We ran LDA on the (010) face of ordered TiSi₀.₅Ge₀.₅ (space group C2/m, no. 12) (5.5 Å thick) and found that its DOS near EF (about ±0.2 eV) is 1.033 states/eV per atom.
We ran LDA on the (112̄0) face of L11 PtCu (space group R3̄m, no. 166) (5.5 Å thick) (remark: doubtful) and found that its DOS near EF (about ±0.2 eV) is 0.718 states/eV per atom.
We ran PBEsol on the (110) face of ScTaFe (space group Fmmm, no. 69) (4.5 Å thick) (remark: doubtful) and found that its DOS near EF (about ±0.2 eV) is 1.147 states/eV per atom.
When the (101̄0) face of NiAs-type nickel(II) telluride (6.9 Å thick) is calculated with PBEsol, the DOS near EF (about ±0.2 eV) is 0.545 states/eV per atom.